When Co1 Pt2 Zn8 [Immm] is calculated with r2SCAN meta-GGA, the V$_{zz}$(Co) is -1.68 ×10²¹ V/m², the asymmetry parameter of the electric field gradient at Co is 0.23, the abs(C$_{Q}$) for Co is 17.1 MHz, the highest zero-field quadrupole resonance frequency of the Co nuclei is 3.65 MHz, the V$_{zz}$(Pt) is 16.4 ×10²¹ V/m² and the asymmetry parameter of the electric field gradient at Pt is 0.70.
When Bi1 Cr1 Ir1 O6 [P4$_{2}$nm] is calculated with r2SCAN+U, the V$_{zz}$(Ir) is -22.5 ×10²¹ V/m², the asymmetry parameter of the electric field gradient at Ir is 0.88, the abs(C$_{Q}$) for Ir is 444 MHz and the highest zero-field quadrupole resonance frequency of the Ir nuclei is 249 MHz.
When Pt1 Rh1 Te6 [R-3] is calculated with r2SCAN+rVV10, the V$_{zz}$(Pt) is -2.55 ×10²¹ V/m² and the asymmetry parameter of the electric field gradient at Pt is 0.00.
We ran r2SCAN meta-GGA on Ti3Mn2Pt [P4/mmm] and found that its V$_{zz}$(Pt) is -23.3 ×10²¹ V/m² and its asymmetry parameter of the electric field gradient at Pt is 0.00.
We ran r2SCAN meta-GGA on Ge1 Pt1 Sm1 [Pnma] and found that its V$_{zz}$(Pt) is 15.2 ×10²¹ V/m² and its asymmetry parameter of the electric field gradient at Pt is 0.38.
We ran r2SCAN meta-GGA on Cu1 Hf1 Ir1 [Cmcm] and found that its V$_{zz}$(Hf) is 14.3 ×10²¹ V/m², its asymmetry parameter of the electric field gradient at Hf is 0.27, its abs(C$_{Q}$) for Hf is 1164 MHz, its highest zero-field quadrupole resonance frequency of the Hf nuclei is 248 MHz, its V$_{zz}$(Ir) is -9.33 ×10²¹ V/m² and its asymmetry parameter of the electric field gradient at Ir is 0.00.
We ran r2SCAN meta-GGA on Au1 Ba2 Pd1 [P2$_{1}$/m] and found that its V$_{zz}$(Au) is 19.0 ×10²¹ V/m² and its asymmetry parameter of the electric field gradient at Au is 0.33.
We ran r2SCAN+rVV10 on Br8 Hg2 Sn1 [C2/m] and found that its V$_{zz}$(Hg) is -34.1 ×10²¹ V/m², its asymmetry parameter of the electric field gradient at Hg is 0.59, its abs(C$_{Q}$) for Hg is 319 MHz and its highest zero-field quadrupole resonance frequency of the Hg nuclei is 168 MHz.
When Au2 Nb3 [I4/mmm] is calculated with r2SCAN meta-GGA, the V$_{zz}$(Au) is -9.14 ×10²¹ V/m², the asymmetry parameter of the electric field gradient at Au is 0.00, the abs(C$_{Q}$) for Au is 121 MHz and the highest zero-field quadrupole resonance frequency of the Au nuclei is 60.4 MHz.
When Pd1 Pt1 Ta2 [Cmmm] is calculated with r2SCAN meta-GGA, the V$_{zz}$(Pt) is -16.5 ×10²¹ V/m² and the asymmetry parameter of the electric field gradient at Pt is 0.06.
We ran r2SCAN+rVV10 on Hg1 Li1 Na1 Se2 [C2/m] and found that its V$_{zz}$(Hg) is 51.8 ×10²¹ V/m², its asymmetry parameter of the electric field gradient at Hg is 0.32, its abs(C$_{Q}$) for Hg is 485 MHz and its highest zero-field quadrupole resonance frequency of the Hg nuclei is 246 MHz.
We ran r2SCAN meta-GGA on Al1 Ga1 Hg1 S4 [I-4] and found that its V$_{zz}$(Hg) is 8.10 ×10²¹ V/m², its asymmetry parameter of the electric field gradient at Hg is 0.00, its abs(C$_{Q}$) for Hg is 75.8 MHz and its highest zero-field quadrupole resonance frequency of the Hg nuclei is 37.9 MHz.